First-principles data

Calculations on the 121Sb nuclear gamma resonance (NGR) spectrum of CaZn$_3$Sb$_3$ (P6$_3$/m, #176) with r²SCAN+rVV10 yield an isomer shift against InSb (Sb) of 0.36 mm/s, a quadrupole coupling (Sb) of -2.21 mm/s, a field gradient Vzz (Sb) of 5.05 ×10²¹ V/m² and a field gradient's asymmetry (Sb) of 0.60. With r²SCAN+rVV10, we obtain for the 121Sb nuclear gamma resonance (NGR) spectrum of Bi$_3$SbTe$_2$ (C2/c, #15) an isomer shift against InSb (Sb) of -1.71 mm/s, a quadrupole coupling (Sb) of -2.20 mm/s, a field gradient Vzz (Sb) of 5.03 ×10²¹ V/m² and a field gradient's asymmetry (Sb) of 0.62. With r²SCAN+rVV10, we obtain for the 121Sb nuclear gamma resonance (NGR) spectrum of BaCuSb$_2$Te$_4$ (Cmcm, #63) an isomer shift against InSb (Sb) of -5.67 mm/s, a quadrupole coupling (Sb) of -3.85 mm/s, a field gradient Vzz (Sb) of 8.79 ×10²¹ V/m² and a field gradient's asymmetry (Sb) of 0.52. Calculations on the 121Sb nuclear gamma resonance (NGR) spectrum of Sr$_2$Pt$_4$SbAs$_3$ (P$\bar{4}$m2, #115) with r²SCAN yield an isomer shift against InSb (Sb) of 0.10 mm/s, a quadrupole coupling (Sb) of 6.36 mm/s, a field gradient Vzz (Sb) of -14.5 ×10²¹ V/m² and a field gradient's asymmetry (Sb) of 0.00. With r²SCAN+rVV10, we obtain for the 121Sb nuclear gamma resonance (NGR) spectrum of NdSbTe (P4/nmm, #129) an isomer shift against InSb (Sb) of -1.10 mm/s, a quadrupole coupling (Sb) of 19.60 mm/s, a field gradient Vzz (Sb) of -44.7 ×10²¹ V/m² and a field gradient's asymmetry (Sb) of 0.00. With r²SCAN, we obtain for the 121Sb nuclear gamma resonance (NGR) spectrum of RuSbPo (P2$_1$/c, #14) an isomer shift against InSb (Sb) of -0.26 mm/s, a quadrupole coupling (Sb) of -13.11 mm/s, a field gradient Vzz (Sb) of 29.9 ×10²¹ V/m² and a field gradient's asymmetry (Sb) of 0.34. Calculations on the 121Sb Mössbauer spectrum of Sr6Sb2AsSe (P21/c) with r²SCAN+rVV10 yield an isomer shift against InSb (Sb) of 1.16 mm/s, a quadrupole coupling (Sb) of 3.01 mm/s, a field gradient Vzz (Sb) of -6.87 ×10²¹ V/m² and a field gradient's asymmetry (Sb) of 0.78. Calculations on the 121Sb nuclear gamma resonance (NGR) spectrum of FrBaSbS$_4$ (P2$_1$/m, #11) with r²SCAN+rVV10 yield an isomer shift against InSb (Sb) of 2.99 mm/s, a quadrupole coupling (Sb) of -1.25 mm/s, a field gradient Vzz (Sb) of 2.85 ×10²¹ V/m² and a field gradient's asymmetry (Sb) of 0.85. With r²SCAN+rVV10, we obtain for the 121Sb nuclear gamma resonance (NGR) spectrum of Ba$_4$TiSb$_4$ (P4$_2$/nmc, #137) an isomer shift against InSb (Sb) of 1.03 mm/s, a quadrupole coupling (Sb) of 2.27 mm/s, a field gradient Vzz (Sb) of -5.19 ×10²¹ V/m² and a field gradient's asymmetry (Sb) of 0.83. Calculations on the 121Sb nuclear gamma resonance (NGR) spectrum of FePtSbO$_6$ (P$\bar{3}$1c, #163) with r²SCAN yield an isomer shift against InSb (Sb) of 6.82 mm/s, a quadrupole coupling (Sb) of -2.62 mm/s, a field gradient Vzz (Sb) of 5.96 ×10²¹ V/m² and a field gradient's asymmetry (Sb) of 0.00. With r²SCAN+rVV10, we obtain for the 121Sb nuclear gamma resonance (NGR) spectrum of CsSnSbSe$_3$ (P2$_1$/m, #11) an isomer shift against InSb (Sb) of -8.08 mm/s, a quadrupole coupling (Sb) of 2.03 mm/s, a field gradient Vzz (Sb) of -4.63 ×10²¹ V/m² and a field gradient's asymmetry (Sb) of 0.07. Calculations on the 121Sb nuclear gamma resonance (NGR) spectrum of KSbBr$_2$F$_4$ (P4$_2$/m, #84) with r²SCAN yield an isomer shift against InSb (Sb) of 7.28 mm/s, a quadrupole coupling (Sb) of 2.64 mm/s, a field gradient Vzz (Sb) of -6.01 ×10²¹ V/m² and a field gradient's asymmetry (Sb) of 0.14.